Relaxed structures from a DFT study of S on As's site next to interstitial H in GaAs (F-43m)

They can include metastable forms and reference structures, such as a clean host or a free molecule. Learned potentials proposed many of the starting structures, and made any amorphous part.

A periodic cell (As107Ga108HS, charge +2), relaxed in HSE06:
217
Lattice="0 0 -17.0037 17.0042 0 0 0 -17.0043 0" pbc="T T T"
Ga 0.005 -17.001 -16.999
Ga 5.666 -17.002 -17
Ga 11.341 -16.995 -16.994
Ga 8.505 -14.172 -17
Ga 14.178 -14.17 -16.996
Ga 0.004 -11.34 -16.999
Ga 5.669 -11.336 -17.001
Ga 11.349 -11.343 -16.996
Ga 2.833 -8.501 -17
Ga 8.508 -8.498 -16.974
Ga 14.203 -8.512 -16.971
Ga 0.01 -5.665 -16.994
Ga 5.663 -5.658 -16.998
Ga 11.344 -5.661 -16.959
Ga 2.836 -2.828 -16.998
Ga 8.493 -2.802 -16.972
Ga 14.179 -2.827 -16.995
As 1.42 -15.585 -15.585
As 7.086 -15.587 -15.588
As 12.758 -15.582 -15.582
As 4.252 -12.753 -15.59
As 9.92 -12.751 -15.589
As 15.591 -12.751 -15.584
As 1.418 -9.918 -15.587
As 7.084 -9.921 -15.583
As 12.756 -9.919 -15.583
As 4.254 -7.085 -15.59
As 9.922 -7.083 -15.571
As 15.601 -7.078 -15.574
As 1.423 -4.247 -15.583
As 7.086 -4.249 -15.584
As 12.766 -4.239 -15.571
As 4.253 -1.414 -15.585
As 9.927 -1.403 -15.573
As 15.593 -1.412 -15.582
Ga 8.501 -16.998 -14.164
Ga 14.175 -17.001 -14.165
Ga 0.002 -14.171 -14.168
Ga 5.665 -14.174 -14.174
Ga 11.341 -14.168 -14.167
Ga 2.832 -11.34 -14.173
Ga 8.504 -11.341 -14.17
Ga 14.175 -11.34 -14.166
Ga 0.006 -8.505 -14.164
Ga 5.664 -8.502 -14.17
Ga 11.344 -8.506 -14.162
Ga 2.837 -5.665 -14.169
Ga 8.5 -5.661 -14.162
Ga 14.18 -5.665 -14.16
Ga 0.004 -2.831 -14.166
Ga 5.665 -2.831 -14.168
Ga 11.34 -2.825 -14.16
Ga 2.834 0.001 -14.169
As 4.251 -15.588 -12.755
As 9.923 -15.588 -12.754
As 15.589 -15.585 -12.751
As 1.416 -12.753 -12.754
As 7.084 -12.757 -12.76
As 12.756 -12.752 -12.751
As 4.247 -9.92 -12.76
As 9.92 -9.923 -12.756
As 15.587 -9.918 -12.752
As 1.415 -7.081 -12.755
As 7.081 -7.084 -12.757
As 12.759 -7.085 -12.753
As 4.252 -4.248 -12.753
As 9.919 -4.246 -12.754
As 1.419 -1.415 -12.751
As 7.085 -1.417 -12.754
As 15.592 -4.247 -12.748
As 12.757 -1.412 -12.748
Ga 5.656 -11.349 -11.351
Ga 8.493 -8.511 -11.355
Ga 11.347 -5.658 -11.351
Ga 2.83 -14.175 -11.341
Ga 8.495 -14.183 -11.349
Ga 14.172 -14.171 -11.336
Ga 11.339 -11.335 -11.341
Ga 17.001 -11.34 -11.339
Ga 2.821 -8.51 -11.35
Ga 14.174 -8.501 -11.337
Ga 0.001 -5.665 -11.333
Ga 5.669 -5.665 -11.343
Ga 2.834 -2.833 -11.337
Ga 8.504 -2.83 -11.338
Ga 14.177 -2.828 -11.334
Ga 0.002 0.001 -11.336
Ga 5.665 -0.003 -11.34
Ga 11.34 0.001 -11.333
As 9.918 -7.086 -9.95
As 1.416 -15.588 -9.92
As 7.083 -15.593 -9.924
As 12.755 -15.586 -9.918
As 4.246 -12.758 -9.925
As 9.929 -12.775 -9.941
As 15.585 -12.753 -9.918
As 1.411 -9.92 -9.924
As 7.076 -9.927 -9.937
As 12.755 -9.919 -9.918
As 4.228 -7.074 -9.943
As 15.585 -7.085 -9.916
As 12.754 -4.25 -9.92
As 1.417 -4.248 -9.919
As 7.083 -4.248 -9.919
As 4.251 -1.418 -9.92
As 9.919 -1.419 -9.917
As 15.589 -1.414 -9.917
Ga 8.478 -11.392 -8.558
Ga 5.611 -8.526 -8.559
Ga 14.174 -17.002 -8.505
Ga 5.655 -14.186 -8.515
Ga 11.339 -14.176 -8.5
Ga 17.001 -14.174 -8.505
Ga 2.819 -11.349 -8.515
Ga 14.174 -11.336 -8.501
Ga 0 -8.502 -8.506
Ga 11.331 -8.481 -8.541
Ga 2.828 -5.665 -8.501
Ga 8.523 -5.671 -8.543
Ga 14.176 -5.658 -8.507
Ga 0.002 -2.831 -8.505
Ga 5.668 -2.83 -8.503
Ga 11.347 -2.828 -8.508
Ga 2.831 -0.003 -8.506
Ga 8.503 0.001 -8.507
As 4.246 -15.593 -7.087
As 9.92 -15.591 -7.089
As 15.587 -15.587 -7.084
As 1.411 -12.757 -7.087
As 7.077 -12.771 -7.094
As 12.755 -12.752 -7.085
As 9.949 -9.973 -7.138
As 4.234 -9.927 -7.094
As 15.591 -9.921 -7.086
As 1.413 -7.084 -7.089
As 7.03 -7.052 -7.14
As 12.755 -7.106 -7.081
As 4.251 -4.248 -7.087
As 9.897 -4.249 -7.083
As 15.59 -4.249 -7.084
As 1.417 -1.417 -7.085
As 7.083 -1.412 -7.088
As 12.755 -1.414 -7.084
Ga 8.1 -8.901 -6.07
Ga 0.006 -16.998 -5.67
Ga 11.343 -16.997 -5.67
Ga 2.821 -14.183 -5.675
Ga 8.493 -14.19 -5.677
Ga 14.174 -14.172 -5.666
Ga 5.613 -11.392 -5.692
Ga 0.001 -11.341 -5.667
Ga 2.815 -8.511 -5.677
Ga 14.201 -8.498 -5.663
Ga 0.008 -5.661 -5.671
Ga 11.48 -5.523 -5.748
Ga 2.832 -2.83 -5.667
Ga 8.506 -2.803 -5.665
Ga 14.202 -2.802 -5.677
Ga 5.663 0.001 -5.668
Ga 11.332 -11.376 -5.646
Ga 5.628 -5.671 -5.648
H 9.409 -7.595 -4.762
As 7.082 -15.591 -4.25
As 12.759 -15.588 -4.25
As 9.919 -12.785 -4.251
As 15.586 -12.751 -4.251
As 1.414 -9.923 -4.25
As 12.757 -9.917 -4.27
As 4.22 -7.086 -4.253
As 1.416 -4.246 -4.251
As 7.088 -4.249 -4.273
As 4.253 -1.419 -4.252
As 1.416 -15.588 -4.247
As 4.229 -12.775 -4.241
As 7.033 -9.973 -4.221
As 15.603 -7.083 -4.248
As 12.801 -4.203 -4.213
As 9.922 -1.402 -4.249
As 15.601 -1.403 -4.244
S 10.189 -6.823 -3.982
Ga 8.5 -16.997 -2.827
Ga 14.181 -16.995 -2.83
Ga 0.003 -14.168 -2.83
Ga 5.67 -14.176 -2.831
Ga 11.348 -14.186 -2.822
Ga 8.525 -11.376 -2.838
Ga 2.829 -11.335 -2.831
Ga 14.178 -11.343 -2.822
Ga 0.009 -8.506 -2.827
Ga 5.629 -8.481 -2.839
Ga 2.819 -5.658 -2.824
Ga 14.215 -5.661 -2.826
Ga 0.01 -2.825 -2.83
Ga 5.663 -2.828 -2.824
Ga 11.344 -2.79 -2.826
Ga 2.838 0.001 -2.83
Ga 11.48 -8.583 -2.691
Ga 8.423 -5.524 -2.691
As 4.253 -15.586 -1.415
As 9.92 -15.588 -1.412
As 15.593 -15.582 -1.413
As 1.419 -12.752 -1.415
As 7.085 -12.752 -1.415
As 12.755 -12.755 -1.415
As 4.253 -9.919 -1.416
As 9.9 -9.917 -1.414
As 15.591 -9.919 -1.414
As 1.417 -7.085 -1.412
As 7.089 -7.106 -1.416
As 12.801 -7.048 -1.37
As 4.25 -4.25 -1.417
As 9.957 -4.203 -1.369
As 15.603 -4.239 -1.405
As 1.423 -1.412 -1.413
As 7.086 -1.414 -1.416
As 12.766 -1.401 -1.405
Ga 2.835 -14.171 0.002

A periodic cell (As107Ga108HS, charge +1, net moment 1 μB), relaxed in HSE06:
217
Lattice="0 0 -17.0037 17.0042 0 0 0 -17.0043 0" pbc="T T T"
Ga 0.003 -11.335 -17.002
Ga 11.332 -11.344 -16.999
Ga 8.493 -8.509 -17
Ga 14.166 -8.517 -16.992
Ga 5.674 -5.671 -17.001
Ga 11.32 -5.68 -16.992
Ga 8.506 -2.833 -17.002
Ga 0.031 -5.754 -16.918
Ga 14.084 -2.839 -16.896
As 1.417 -15.588 -15.59
As 7.086 -15.589 -15.588
As 12.76 -15.591 -15.59
As 4.252 -12.755 -15.587
As 9.918 -12.76 -15.584
As 15.589 -12.76 -15.594
As 1.419 -9.92 -15.585
As 7.08 -9.924 -15.583
As 12.748 -9.931 -15.579
As 4.253 -7.085 -15.587
As 9.906 -7.095 -15.578
As 1.421 -4.246 -15.588
As 7.087 -4.25 -15.587
As 4.244 -1.419 -15.598
As 9.93 -1.417 -15.594
As 15.592 -1.423 -15.589
As 15.583 -7.14 -15.532
As 12.687 -4.268 -15.518
Ga 0.002 -14.171 -14.171
Ga 5.671 -14.171 -14.172
Ga 11.336 -14.175 -14.169
Ga 2.837 -11.337 -14.171
Ga 8.502 -11.339 -14.168
Ga 14.169 -11.348 -14.167
Ga 5.666 -8.506 -14.166
Ga 11.333 -8.508 -14.164
Ga 2.84 -5.669 -14.168
Ga 8.493 -5.673 -14.163
Ga 14.166 -5.681 -14.155
Ga 0.001 -2.839 -14.164
Ga 5.667 -2.833 -14.174
Ga 2.835 -0.002 -14.174
Ga 8.507 0 -14.177
Ga 14.174 -0.002 -14.169
Ga 0.001 -8.542 -14.13
Ga 11.294 -2.836 -14.126
As 4.252 -15.588 -12.759
As 9.92 -15.59 -12.754
As 15.588 -15.587 -12.756
As 1.418 -12.753 -12.756
As 7.085 -12.754 -12.754
As 12.751 -12.759 -12.752
As 4.249 -9.92 -12.752
As 1.419 -7.087 -12.752
As 4.255 -4.25 -12.753
As 15.587 -4.255 -12.752
As 1.419 -1.418 -12.756
As 7.088 -1.416 -12.758
As 12.751 -1.416 -12.753
As 9.917 -9.923 -12.75
As 15.58 -9.944 -12.728
As 7.08 -7.089 -12.749
As 12.748 -7.093 -12.741
As 9.893 -4.259 -12.726
Ga 0.006 -17 -11.344
Ga 5.671 -17.001 -11.342
Ga 2.841 -14.166 -11.344
Ga 8.504 -14.17 -11.339
Ga 14.173 -14.171 -11.338
Ga 0.005 -11.347 -11.325
Ga 5.671 -11.335 -11.338
Ga 11.337 -11.337 -11.335
Ga 2.838 -8.501 -11.335
Ga 8.502 -8.504 -11.334
Ga 14.169 -8.505 -11.324
Ga 0.003 -5.67 -11.337
Ga 5.669 -5.669 -11.333
Ga 11.332 -5.673 -11.328
Ga 2.84 -2.832 -11.339
Ga 8.493 -2.832 -11.323
Ga 14.169 -2.835 -11.342
Ga 11.338 0.001 -11.338
As 1.421 -15.582 -9.928
As 7.088 -15.586 -9.923
As 12.751 -15.583 -9.924
As 4.253 -12.75 -9.922
As 9.919 -12.753 -9.92
As 15.585 -12.755 -9.917
As 1.418 -9.916 -9.919
As 7.085 -9.919 -9.918
As 12.751 -9.921 -9.913
As 4.252 -7.085 -9.918
As 9.918 -7.088 -9.913
As 15.589 -7.078 -9.912
As 1.423 -4.251 -9.924
As 7.088 -4.253 -9.917
As 12.755 -4.248 -9.92
As 4.254 -1.413 -9.922
As 9.927 -1.415 -9.916
As 15.59 -1.414 -9.93
Ga 2.842 -16.989 -8.511
Ga 8.507 -17.001 -8.508
Ga 14.174 -17 -8.524
Ga 0.015 -14.156 -8.517
Ga 5.675 -14.164 -8.508
Ga 11.338 -14.167 -8.505
Ga 2.841 -11.328 -8.506
Ga 8.504 -11.333 -8.503
Ga 14.173 -11.334 -8.501
Ga 0.002 -8.501 -8.502
Ga 5.671 -8.5 -8.502
Ga 11.336 -8.503 -8.497
Ga 2.837 -5.668 -8.504
Ga 8.505 -5.669 -8.498
Ga 14.166 -5.661 -8.498
Ga 0.01 -2.824 -8.524
Ga 5.684 -2.828 -8.515
Ga 11.34 -2.839 -8.501
As 4.259 -15.582 -7.09
As 9.92 -15.582 -7.09
As 15.571 -15.56 -7.112
As 1.421 -12.744 -7.09
As 7.088 -12.749 -7.086
As 12.751 -12.749 -7.089
As 4.252 -9.913 -7.085
As 9.92 -9.918 -7.082
As 15.588 -9.917 -7.086
As 1.417 -7.082 -7.084
As 7.086 -7.084 -7.083
As 12.76 -7.082 -7.082
As 4.278 -4.253 -7.112
As 9.925 -4.249 -7.081
As 15.609 -4.233 -7.085
As 1.424 -1.419 -7.092
As 7.094 -1.414 -7.092
As 12.76 -1.395 -7.084
Ga 5.687 -16.994 -5.678
Ga 11.321 -17.003 -5.67
Ga 0.036 -16.927 -5.746
Ga 2.842 -14.161 -5.684
Ga 8.507 -14.165 -5.671
Ga 14.174 -14.148 -5.672
Ga 0.006 -11.328 -5.672
Ga 5.671 -11.33 -5.671
Ga 11.338 -11.334 -5.669
Ga 2.835 -8.498 -5.666
Ga 8.507 -8.495 -5.668
Ga 14.174 -8.503 -5.666
Ga 0.003 -5.666 -5.669
Ga 5.672 -5.667 -5.667
Ga 11.353 -5.657 -5.67
Ga 2.895 -2.822 -5.71
Ga 8.503 -2.834 -5.672
Ga 14.163 -2.838 -5.702
S 15.589 -1.301 -4.367
As 7.094 -15.581 -4.255
As 12.76 -15.589 -4.273
As 4.254 -12.751 -4.255
As 9.927 -12.756 -4.253
As 15.59 -12.742 -4.254
As 1.42 -9.916 -4.251
As 7.088 -9.915 -4.252
As 12.751 -9.919 -4.252
As 9.93 -7.078 -4.251
As 7.091 -4.251 -4.253
As 1.467 -4.228 -4.323
As 4.274 -1.406 -4.262
As 9.918 -1.418 -4.251
As 1.424 -15.58 -4.249
As 4.244 -7.074 -4.25
As 15.592 -7.084 -4.245
As 12.782 -4.233 -4.228
Ga 0.161 -2.624 -3.045
Ga 2.895 -16.963 -2.847
Ga 8.503 -17.001 -2.834
Ga 14.163 -16.971 -2.831
Ga 5.684 -14.157 -2.84
Ga 11.34 -14.171 -2.829
Ga 0.01 -14.148 -2.844
Ga 2.84 -11.333 -2.836
Ga 8.493 -11.349 -2.836
Ga 14.169 -11.33 -2.834
Ga 0.001 -8.508 -2.829
Ga 5.667 -8.498 -2.835
Ga 11.294 -8.547 -2.832
Ga 14.084 -5.776 -2.83
Ga 8.506 -5.67 -2.836
Ga 2.836 -5.647 -2.828
Ga 5.682 -2.829 -2.84
Ga 11.325 -2.836 -2.832
H 16.043 -3.479 -2.19
As 4.278 -15.56 -1.415
As 9.925 -15.591 -1.419
As 15.609 -15.588 -1.435
As 7.088 -12.755 -1.415
As 12.755 -12.752 -1.42
As 1.423 -12.748 -1.417
As 4.255 -9.919 -1.418
As 9.893 -9.946 -1.41
As 15.587 -9.92 -1.414
As 12.687 -7.154 -1.4
As 1.421 -7.084 -1.423
As 7.087 -7.085 -1.419
As 9.92 -4.255 -1.414
As 4.264 -4.246 -1.423
As 7.091 -1.415 -1.417
As 12.782 -1.44 -1.435
As 1.467 -1.345 -1.44
As 15.265 -4.58 -1.089
Ga 2.837 -14.168 0
Ga 8.505 -14.174 0.001
Ga 14.166 -14.174 -0.007
Ga 5.669 -11.339 0.001
Ga 2.84 -8.504 0
Ga 2.836 -2.841 -0.022
Ga 0.003 0.001 -0.003
Ga 5.672 -0.001 -0.001
Ga 11.353 0.002 -0.011
